Task: estimate the r²SCAN result for a Zn atom (bonded to 4 O; 2.35 Å from the defect) at an O vacancy holding two H (charge +2; as one H on metal and a hydroxyl; the missing O was bonded to 4 Zn; nearest metals Zn at 1.9 Å, Zn at 2.0 Å, Zn at 2.2 Å, Zn at 2.4 Å and Zn at 2.7 Å) in amorphous oxide of In and Zn in the atomic ratio 1:5 (remark: not checked against measurements; a learned potential made the glass; without the cell's charged background, about 0.2 eV higher per unit of positive charge; with the core hole its sign may differ).
Answer: initial-state Zn 1s binding-energy shift (relative to its element's mean in the defect-free film) 0.36 eV and initial-state Zn 1s binding-energy shift (relative to the same atom without the defect) 0.43 eV

Task: estimate the r²SCAN result for a Zn atom (neighbours O at 1.98, 2.01, 2.08 and 2.12 Å; H at 1.68 Å; nearest metal Zn at 2.74 Å; 1.68 Å from the defect) at an O vacancy holding one H (charge -1; as H on metal; the missing O was bonded to 1 In, 1 Ga and 1 Zn; nearest metals Ga at 1.5 Å, In at 1.9 Å, Zn at 2.4 Å, Ga at 3.4 Å and Ga at 3.6 Å) in amorphous In-Ga-Zn-O (In:Ga:Zn = 2:1:1) (remark: not checked against measurements; a learned potential made the glass; it may ionize in a larger cell; metals trap two of the electrons, and in HSE06 such forms are almost never as stable as charge +1; without the cell's charged background, about 0.2 eV higher per unit of positive charge; with the core hole its sign may differ).
Answer: initial-state Zn 1s binding-energy shift (relative to its element's mean in the defect-free film) -0.13 eV and initial-state Zn 1s binding-energy shift (relative to the same atom without the defect) 0.15 eV

Task: estimate the r²SCAN result for a Zn atom (bonded to 4 O; 3.46 Å from the defect) at an O vacancy holding two H (charge 0; as two H on metals; the missing O was bonded to 1 In, 1 Ga and 2 Zn; nearest metals Ga at 1.8 Å, Zn at 2.1 Å, In at 2.4 Å, Zn at 2.6 Å and Ga at 3.3 Å) in amorphous In-Ga-Zn-O (In:Ga:Zn = 1:1:4) (remark: not checked against measurements; a learned potential made the glass; with the core hole its sign may differ).
Answer: initial-state Zn 1s binding-energy shift (relative to its element's mean in the defect-free film) -0.16 eV and initial-state Zn 1s binding-energy shift (relative to the same atom without the defect) -0.02 eV

Task: estimate the r²SCAN result for a Zn atom (with a share of the trapped electrons; neighbours O at 1.91, 2.00 and 2.12 Å; nearest metal Zn at 2.48 Å; 3.45 Å from the defect) at interstitial H (charge -1; as a hydroxyl; nearest metals Zn at 2.4 Å, Ga at 2.4 Å, Zn at 2.5 Å, Zn at 2.6 Å and Ga at 2.6 Å) in amorphous In-Ga-Zn oxide (In:Ga:Zn = 1:3:6) (remark: not checked against measurements; a learned potential made the glass; metals trap two of the electrons, and in HSE06 such forms are almost never as stable as charge +1; includes a lasting rearrangement of the glass; without the cell's charged background, about 0.2 eV higher per unit of positive charge; with the core hole its sign may differ).
Answer: initial-state Zn 1s binding-energy shift (relative to its element's mean in the defect-free film) 0.79 eV and initial-state Zn 1s binding-energy shift (relative to the same atom without the defect) 0.59 eV

Task: estimate the r²SCAN result for a Zn atom (bonded to 3 O and 1 H; to 5 O without the defect; 1.93 Å from the defect) at an O vacancy holding two H (charge 0; as two H on metals; the missing O was bonded to 2 Ga and 2 Zn; nearest metals Ga at 2.2 Å, Ga at 2.4 Å, Zn at 2.5 Å, Zn at 2.6 Å and Ga at 3.6 Å) in amorphous oxide of Ga and Zn in the atomic ratio 2:1 (remark: not checked against measurements; a learned potential made the glass; with the core hole its sign may differ).
Answer: initial-state Zn 1s binding-energy shift (relative to its element's mean in the defect-free film) 0.89 eV and initial-state Zn 1s binding-energy shift (relative to the same atom without the defect) 0.69 eV

Q: What does r²SCAN give for a Zn atom (bonded to 4 O; 1.92 Å from the defect) at an O vacancy (charge +2; the missing O was bonded to 1 In and 3 Zn; nearest metals Zn at 1.9 Å, Zn at 2.4 Å, Zn at 2.4 Å, In at 2.6 Å and Zn at 3.1 Å) in amorphous In-Ga-Zn-O (In:Ga:Zn = 2:1:2) (remark: not checked against measurements; a learned potential made the glass; without the cell's charged background, about 0.2 eV higher per unit of positive charge; with the core hole its sign may differ)?
A: The initial-state Zn 1s binding-energy shift (relative to its element's mean in the defect-free film) is 0.15 eV and the initial-state Zn 1s binding-energy shift (relative to the same atom without the defect) is 0.19 eV.

Task: estimate the r²SCAN result for a Zn atom (bonded to 3 O and 1 H; to 4 O without the defect; 1.76 Å from the defect) at an O vacancy holding two H (charge +2; as one H on metal and a hydroxyl; the missing O was bonded to 4 Zn; nearest metals Zn at 1.9 Å, Zn at 1.9 Å, Zn at 2.3 Å, Zn at 2.9 Å and Zn at 3.1 Å) in amorphous oxide of Ga and Zn in the atomic ratio 1:5 (remark: not checked against measurements; a learned potential made the glass; without the cell's charged background, about 0.2 eV higher per unit of positive charge; with the core hole its sign may differ).
Answer: initial-state Zn 1s binding-energy shift (relative to its element's mean in the defect-free film) 0.91 eV and initial-state Zn 1s binding-energy shift (relative to the same atom without the defect) 0.77 eV

Task: estimate the r²SCAN result for a Zn atom (bonded to 5 O; 3.69 Å from the defect) at an O vacancy holding one H (charge -1; as H on metal; the missing O was bonded to 2 In and 1 Zn; nearest metals In at 1.5 Å, In at 1.8 Å, Zn at 2.1 Å, Ga at 3.3 Å and Zn at 3.5 Å) in amorphous InGaZnO4 of low density (5.24 g/cm³) (remark: not checked against measurements; a learned potential made the glass; it may ionize in a larger cell; metals trap two of the electrons, and in HSE06 such forms are almost never as stable as charge +1; without the cell's charged background, about 0.2 eV higher per unit of positive charge; with the core hole its sign may differ).
Answer: initial-state Zn 1s binding-energy shift (relative to its element's mean in the defect-free film) 0.14 eV and initial-state Zn 1s binding-energy shift (relative to the same atom without the defect) 0.01 eV

Task: estimate the r²SCAN result for a Zn atom (bonded to 5 O; 3.77 Å from the defect) at interstitial H (charge +1; as a hydroxyl; nearest metals Zn at 2.5 Å, In at 2.5 Å, In at 2.8 Å, In at 2.9 Å and Ga at 2.9 Å) in amorphous In-Ga-Zn-O (In:Ga:Zn = 3:1:2) (remark: not checked against measurements; a learned potential made the glass; without the cell's charged background, about 0.2 eV higher per unit of positive charge; with the core hole its sign may differ).
Answer: initial-state Zn 1s binding-energy shift (relative to its element's mean in the defect-free film) 0.01 eV and initial-state Zn 1s binding-energy shift (relative to the same atom without the defect) 0.17 eV

Q: What does r²SCAN give for a Zn atom (neighbours O at 1.92, 1.94, 1.98 and 2.00 Å; nearest metal Zn at 2.88 Å; 2.71 Å from the defect) at interstitial H (charge +1; as a hydroxyl; nearest metals Zn at 2.3 Å, Zn at 2.5 Å, Zn at 2.5 Å, In at 2.6 Å and Zn at 2.7 Å) in amorphous In-Zn oxide (In:Zn = 1:2) (remark: not checked against measurements; a learned potential made the glass; without the cell's charged background, about 0.2 eV higher per unit of positive charge; with the core hole its sign may differ)?
A: The initial-state Zn 1s binding-energy shift (relative to its element's mean in the defect-free film) is -0.02 eV and the initial-state Zn 1s binding-energy shift (relative to the same atom without the defect) is 0.27 eV.

Q: What does r²SCAN give for a Zn atom (bonded to 5 O; to 4 O without the defect; 2.76 Å from the defect) at interstitial H (charge +1; as a hydroxyl; nearest metals Zn at 2.4 Å, In at 2.6 Å, Zn at 2.8 Å, Ga at 3.2 Å and Ga at 3.4 Å) in amorphous In-Ga-Zn oxide (In:Ga:Zn = 3:2:1) (remark: not checked against measurements; a learned potential made the glass; without the cell's charged background, about 0.2 eV higher per unit of positive charge; with the core hole its sign may differ)?
A: The initial-state Zn 1s binding-energy shift (relative to its element's mean in the defect-free film) is -0.07 eV and the initial-state Zn 1s binding-energy shift (relative to the same atom without the defect) is -0.21 eV.

Q: What does r²SCAN give for a Zn atom (bonded to 4 O; 3.83 Å from the defect) at interstitial H (charge -1; as H on metal; nearest metals In at 1.9 Å, In at 2.0 Å, Zn at 2.5 Å, In at 3.0 Å and In at 3.6 Å) in amorphous In-Ga-Zn oxide (In:Ga:Zn = 10:1:1) (remark: not checked against measurements; a learned potential made the glass; usually not the lowest form at this charge; without the cell's charged background, about 0.2 eV higher per unit of positive charge; with the core hole its sign may differ)?
A: The initial-state Zn 1s binding-energy shift (relative to its element's mean in the defect-free film) is -0.17 eV and the initial-state Zn 1s binding-energy shift (relative to the same atom without the defect) is -0.10 eV.

Task: estimate the r²SCAN result for a Zn atom (bonded to 4 O; 3.32 Å from the defect) at an O vacancy holding two H (charge +2; as one H on metal and a hydroxyl; the missing O was bonded to 2 Ga and 1 Zn; nearest metals Ga at 1.8 Å, Ga at 2.1 Å, Zn at 2.5 Å, Ga at 2.9 Å and Ga at 3.1 Å) in amorphous oxide of Ga and Zn in the atomic ratio 5:1 (remark: not checked against measurements; a learned potential made the glass; without the cell's charged background, about 0.2 eV higher per unit of positive charge; with the core hole its sign may differ).
Answer: initial-state Zn 1s binding-energy shift (relative to its element's mean in the defect-free film) 0.32 eV and initial-state Zn 1s binding-energy shift (relative to the same atom without the defect) 0.17 eV

Q: What does r²SCAN give for a Zn atom (bonded to 4 O; 3.70 Å from the defect) at an O vacancy holding two H (charge +2; as one H on metal and a hydroxyl; the missing O was bonded to 1 Ga and 3 Zn; nearest metals Ga at 1.7 Å, Zn at 2.3 Å, Zn at 2.8 Å, Zn at 3.0 Å and Zn at 3.4 Å) in amorphous oxide of Ga and Zn in the atomic ratio 1:2 (remark: not checked against measurements; a learned potential made the glass; without the cell's charged background, about 0.2 eV higher per unit of positive charge; with the core hole its sign may differ)?
A: The initial-state Zn 1s binding-energy shift (relative to its element's mean in the defect-free film) is -0.13 eV and the initial-state Zn 1s binding-energy shift (relative to the same atom without the defect) is -0.03 eV.

Task: estimate the r²SCAN result for a Zn atom (bonded to 4 O; 3.74 Å from the defect) at an O vacancy (charge +2; the missing O was bonded to 1 In and 2 Zn; nearest metals Zn at 2.0 Å, In at 2.1 Å, Zn at 2.4 Å, Zn at 3.4 Å and Zn at 3.4 Å) in amorphous oxide of In and Zn in the atomic ratio 1:1 (remark: not checked against measurements; a learned potential made the glass; includes a lasting rearrangement of the glass; without the cell's charged background, about 0.2 eV higher per unit of positive charge; with the core hole its sign may differ).
Answer: initial-state Zn 1s binding-energy shift (relative to its element's mean in the defect-free film) 0.20 eV and initial-state Zn 1s binding-energy shift (relative to the same atom without the defect) 0.13 eV

Task: estimate the r²SCAN result for a Zn atom (bonded to 4 O; 3.02 Å from the defect) at interstitial H (charge +1; as a hydroxyl; nearest metals Zn at 2.4 Å, Zn at 2.5 Å, Zn at 2.5 Å, Ga at 3.0 Å and Zn at 3.0 Å) in amorphous oxide of Ga and Zn in the atomic ratio 1:1 (remark: not checked against measurements; a learned potential made the glass; without the cell's charged background, about 0.2 eV higher per unit of positive charge; with the core hole its sign may differ).
Answer: initial-state Zn 1s binding-energy shift (relative to its element's mean in the defect-free film) -0.78 eV and initial-state Zn 1s binding-energy shift (relative to the same atom without the defect) 0.02 eV